DFT results

- amorphous In-Ga-O with In:Ga = 3:1, In atom (bonded to 6 O at 2.09 to 2.43 Å), undefected host, quenched structure no. 7: HSE06 on r2SCAN geometries (remark: such values missed their lab check, which had only other elements; a learned potential made the glass) C_Q(¹¹⁵In) -243 MHz
- amorphous In-Ga-Zn-O (In:Ga:Zn = 2:1:3), In atom (bonded to 5 O at 2.05 to 2.20 Å), undefected host, quenched structure no. 5: HSE06 on r2SCAN geometries (remark: such values missed their lab check, which had only other elements; a learned potential made the glass) C_Q(¹¹⁵In) 168 MHz